Simulation summary

crystal  case  method  remark  shortest O_ads–La_surf bond distance [Å]  shortest C_ads–O_surf bond distance [Å]  shortest H···O hydrogen-bond distance in O-H···O, adsorbate as donor [Å]  largest change in d(C–O) from the free to the adsorbed molecule [Å]  largest change in d(O–H) from the free to the adsorbed molecule [Å]  maximum change in C–C bond length upon adsorption [Å]
acetic acid adsorbed on hydroxylated hexagonal La2O3(0001), with 10.0 OH per nm²  0.83 intact molecules per nm²  r²SCAN+rVV10  one of several forms of this termination; the surface is metastable, as it has a lower form; at best metastable, as a reacted form is lower in r2SCAN+rVV10; a bond of the surface opens  2.55  1.54  1.57  0.127  0.041  0.030